Simulation summary

Calculations on N_P in monoclinic Sn₂Mg₂PAs₃ (No. 5) (1 in 4) with r2SCAN+SOC (remark: doubtful: it includes the strain energy of another functional's geometry) yield a substitution energy of 0.78 eV. Calculations on V_Y⁰ in tetragonal Ga₄ZnPt₃Y₂ (No. 115) (30-atom cell) with r2SCAN+SOC yield a density of states within about 0.4 eV of the Fermi level of 0.477 states/eV per atom. Calculations on cubic AlZnCuSc (No. 216) with DFT-PBEsol yield a lattice constant a of 6.215 Å. With HISS, we obtain for the (010) surface of orthorhombic BiInTe (No. 62) (8.9 Å film) an ionization potential of 4.86 eV. Calculations on the (110) surface of tetragonal RhNb₄Ti₄ (No. 139) (13.6 Å film) with DFT-r2SCAN yield a density of states within about 0.2 eV of the Fermi level of 1.280 states/eV per atom. With DFT (LDA), we obtain for tetragonal InAuMg₂ (No. 123) a density of states within about 0.4 eV of the Fermi level of 0.346 states/eV per atom. With r2SCAN+D4, we obtain for Cuᵢ⁰ in monoclinic Al₂Ga₆N₅P₃ (No. 8) (32-atom cell) a density of states within about 0.4 eV of the Fermi level of 0.081 states/eV per atom. Calculations on V_O⁰ in cubic Sn₂Ti₆O (No. 225) (36-atom cell) with DFT-HSE06 yield a density of states within about 0.4 eV of the Fermi level of 0.684 states/eV per atom. Calculations on a (100)-oriented film of Ni₄MnGe (about 11 Å thick (on the ordered crystal's own axes), with Fe for the outermost Ni) with DFT-PBEsol yield a density of states within about 0.2 eV of the Fermi level of 1.105 states/eV per atom, a spin polarisation near the Fermi level of -6.11 % and a largest spin moment on one atom of 2.839 μB. Calculations on TiMo3S6Se2 (Pmm2) with OFR2 yield a density of states within about 0.4 eV of the Fermi level of 0.354 states/eV per atom. Calculations on Mo_Ti (6-fold site) in orthorhombic Fe₄Ti₃P₄ (No. 71) (1 in 9) with DFT-r2SCAN yield a lattice constant a of 3.558 Å, a lattice constant b of 6.305 Å, a lattice constant c of 11.69 Å, a mean distance from the doped site to its 6 nearest neighbours of 2.578 Å and a change in volume per atom of -0.373 %. Calculations on V_Hf⁰ in tetragonal TiHf₂Mg₂ (No. 139) (25-atom cell, from the pure elements) with r2SCAN+SOC (remark: doubtful: it includes the strain energy of another functional's geometry) yield a defect formation energy of 2.19 eV. With DFT-r2SCAN, we obtain for the (010) surface of monoclinic InPt₂Sr₂ (No. 15) (5.9 Å film) a mean distance to the nearest neighbour of 2.756 Å, a distance between the film's outermost nuclei of 4.681 Å and a shortest distance between two atoms of 2.616 Å. Calculations on monoclinic GaLa₃O (No. 12) with MACE-MPA-0 (machine-learned potential) yield a lowest optical phonon at the zone centre (negative if imaginary) of 31.82 cm⁻¹. With rVV10, we obtain for monoclinic CoTeBr (No. 12) a volume of 23.7 Å³ per atom. With DFT-r2SCAN, we obtain for V_Cl⁰ (site 2 of 3) in monoclinic ZnTlCl₃ (No. 9) (30-atom cell) a net spin moment of the cell of 1 μB and a largest spin moment on one atom of 0.154 μB.